Simulation summary

According to r2SCAN+D4, triclinic C₄H₈N₁₀O₈ [P1̄, triclinic] has a calculated energy band gap of 2.84 eV.

At the hybrid DFT (HSE06) level, hexagonal Ga₄SiC₄ [P6₃mc, hexagonal] shows a calculated energy band gap of 1.69 eV.

At the PET-MAD-S 1.6 (machine-learned potential) level, AgNCO [R3m] shows a volume per atom of 15.1 Å³/atom.

At the HSE06+D3(BJ) level, monoclinic C₂N₂O₆S₂ [C2/c, monoclinic] (at p = 3 GPa) shows a m_e* of 3.25 mₑ.

At the M06 level, Ca2SiSe4 [P21/m] (on the lattice of Ca2SiS4) shows a calculated energy band gap of 3.20 eV.

According to DFT-PBEsol, cubic InRhRuHf [P4̄3m, cubic] has a volume per atom of 16.2 Å³/atom.

According to MACE-MPA-0 (machine-learned potential), tetragonal Bi₄CoFe₄ [I4/m, tetragonal] has a volume per atom of 20.5 Å³/atom.

At the DFT-PBEsol level, Ba2TlSbO6 [R-3] (remark: without LO-TO splitting) shows a top zone-centre optical mode of 670 cm⁻¹.

At the DFT (r2SCAN) level, orthorhombic RuNb₃Hf₂N₆ [Amm2, orthorhombic] shows a ΔH_f of -1.09 eV atom⁻¹.

According to MS1, tetragonal PbSiAs₂ [I4̄2d, tetragonal] has a density of states within about 0.2 eV of the Fermi energy of 0.023 states/eV per atom.

According to HISS, NaCP [Cm] (at 0.5 GPa) has a m_e* of 0.55 mₑ.

According to B1WC, orthorhombic SnCu₂Cs₂Te₄ [C222, orthorhombic] (remark: doubtful: the result may have an error that comes from the set-up or the analysis) has a 50th-percentile optical transition energy of 4.527 eV.